Computed values

Formula & Symmetry & System & Method & Remark & Result \\
\hline
NaTa$_3$O$_8$ & Ibam, no. 72 & W-on-Ta substitution (W$_{\mathrm{Ta}}$), crystallographic position 8j, x/a = 0.24, y/b = 0.26, z/c = 0 & r2SCAN with HSE06 band edges & - & full width at half maximum of the emission band at 300 K for hole capture at charge 0 0.61 eV \\
magnesium cyanamide (MgCN$_2$) & R$\bar{3}$m, no. 166 & Ce-on-Mg substitution (Ce$_{\mathrm{Mg}}$) & r2SCAN with HSE06 band edges & - & full width at half maximum of the emission band at 300 K for hole capture at charge 0 0.76 eV \\
polar orthorhombic hafnia & Pca2$_1$, no. 29 & W-on-Hf substitution (W$_{\mathrm{Hf}}$) & r2SCAN with HSE06 band edges & further charges may be stable & full width at half maximum of the emission band at 300 K for hole capture at charge +1 0.64 eV \\
Ni2Sc2O7 & Fd-3m & Ni vacancy & r2SCAN with HSE06 band edges & - & luminescence band width at 300 K for capture of an electron by the defect with charge +1 0.37 eV \\
B-niobium(V) oxide & C2/c, no. 15 & interstitial Nb (Nb$_{\mathrm{i}}$) & r2SCAN with HSE06 band edges & further charges may be stable & full width at half maximum of the emission band at 300 K for hole capture at charge +4 0.70 eV \\
Mg3Nb2O8 & Cmce & interstitial Nb & r2SCAN with HSE06 band edges & - & luminescence band width at 300 K for capture of an electron by the defect with charge +5 0.49 eV \\
wurtzite-derived Mg$_2$PN$_3$ & - & vanadium-on-Mg substitution & r2SCAN with HSE06 band edges & - & full width at half maximum of the emission band at 300 K for hole capture at charge 0 0.64 eV \\
scandium niobate (ScNbO$_4$) & Pnc2, no. 30 & interstitial O (O$_{\mathrm{i}}$) & r2SCAN with HSE06 band edges & - & luminescence band width at 300 K for capture of an electron by the defect with charge -1 0.85 eV \\
matlockite-type strontium chlorofluoride & - & H at an interstitial site (H$_{\mathrm{i}}$) & r2SCAN with HSE06 band edges & further charges may be stable & full width at half maximum of the emission band at 300 K for hole capture at charge -1 0.71 eV \\
Ca3Al2As4 & C2/c & Al on As's site, site 8f at 0.11 0.33 0.48 & r2SCAN with HSE06 band edges & - & luminescence band width at 300 K for capture of an electron by the defect with charge 0 0.33 eV \\
Rb$_4$ThMo$_4$O$_{16}$ & C2/c, no. 15 & Nb-on-Th substitution (Nb$_{\mathrm{Th}}$) & r2SCAN with HSE06 band edges & further charges may be stable & full width at half maximum of the emission band at 300 K for hole capture at charge 0 0.61 eV \\
La2W2O9 & P-1 & interstitial O & r2SCAN with HSE06 band edges & - & luminescence band width at 300 K for capture of an electron by the defect with charge -1 0.76 eV \\
titanite-type CaGe$_2$O$_5$ & C2/c, no. 15 & Mn-on-Ge substitution (Mn$_{\mathrm{Ge}}$), Wyck. 4e, frac. coords [0, 0.69, 0.25] & r2SCAN with HSE06 band edges & - & full width at half maximum of the emission band at 300 K for hole capture at charge 0 0.72 eV \\
Zn$_4$P$_6$N$_{12}$S & I$\bar{4}$3m, no. 217 & S antisite on the Zn site (S$_{\mathrm{Zn}}$) & r2SCAN with HSE06 band edges & - & luminescence band width at 300 K for capture of an electron by the defect with charge -1 0.51 eV \\
Ca$_3$MgO$_4$ & Cmmm, no. 65 & vanadium-on-Mg substitution & r2SCAN with HSE06 band edges & Its formation energy is below zero at every Fermi level, so either the crystal takes up this defect in bulk, or a competing phase that would limit it isn't listed & full width at half maximum of the emission band at 300 K for hole capture at charge 0 0.70 eV \\
diamond-cubic Ge & Fd-3m & Ru on Ge's site & HSE06 hybrid DFT & further charges may be stable & full width at half maximum of the emission band at 300 K for hole capture at charge -1 0.26 eV \\
YAG (yttrium aluminum garnet) & Ia$\bar{3}$d, no. 230 & Fe-on-Y substitution (Fe$_{\mathrm{Y}}$) & r2SCAN with HSE06 band edges & - & full width at half maximum of the emission band at 300 K for hole capture at charge -1 0.63 eV \\
rutile titania & P4$_2$/mnm, no. 136 & B at an interstitial site (B$_{\mathrm{i}}$) & HSE06 hybrid DFT & - & full width at half maximum of the emission band at 300 K for hole capture at charge +2 0.70 eV \\
tetragonal barium yttrium tantalate & - & F-on-O substitution (F$_{\mathrm{O}}$), Wyck. 8h, x/a = 0.24, y/b = 0.29, z/c = 0 & r2SCAN with HSE06 band edges & further charges may be stable & full width at half maximum of the emission band at 300 K for hole capture at charge 0 0.58 eV \\
silicon oxide phosphate (Si$_5$O(PO$_4$)$_6$) & R$\bar{3}$, no. 148 & Nb-on-Si substitution (Nb$_{\mathrm{Si}}$), Wyckoff position 6c at (0, 0, 0.18) & r2SCAN with HSE06 band edges & - & full width at half maximum of the emission band at 300 K for hole capture at charge 0 0.82 eV \\
WSb$_2$O$_6$ & P$\bar{1}$, no. 2 & interstitial O (O$_{\mathrm{i}}$) & r2SCAN with HSE06 band edges & further charges may be stable & luminescence band width at 300 K for capture of an electron by the defect with charge +2 0.59 eV \\
LaVO4 & P21/c & V on La's site & r2SCAN with HSE06 band edges & - & full width at half maximum of the emission band at 300 K for hole capture at charge 0 0.67 eV \\
α-Si3N4 & P31c & Re on Si's site, site 6c at 0.08 0.51 0 & r2SCAN with HSE06 band edges & - & luminescence band width at 300 K for capture of an electron by the defect with charge +1 0.58 eV \\
pseudowollastonite-type barium germanate & - & Co-on-Ge substitution (Co$_{\mathrm{Ge}}$), 8f site, fractional coordinates 0.12, 0.46, 0.25 & r2SCAN with HSE06 band edges & - & full width at half maximum of the emission band at 300 K for hole capture at charge -1 0.62 eV \\
Sr2MgGe2O7 & P-421m & Ge on Mg's site & r2SCAN with HSE06 band edges & further charges may be stable & full width at half maximum of the emission band at 300 K for hole capture at charge 0 0.80 eV \\
tetragonal BTO & P4mm, no. 99 & interstitial O (O$_{\mathrm{i}}$) & HSE06 hybrid DFT & further charges may be stable; By its imaginary polar vibration the perfect crystal would distort at 0 K, and these numbers are for the undistorted form & luminescence band width at 300 K for capture of an electron by the defect with charge +1 0.86 eV \\
BaZrO3 & I4/mcm & Nb on Zr's site & r2SCAN with HSE06 band edges & further charges may be stable & full width at half maximum of the emission band at 300 K for hole capture at charge 0 0.68 eV \\
wolframite-type indium niobate & - & interstitial Nb (Nb$_{\mathrm{i}}$) & r2SCAN with HSE06 band edges & - & full width at half maximum of the emission band at 300 K for hole capture at charge +4 0.70 eV \\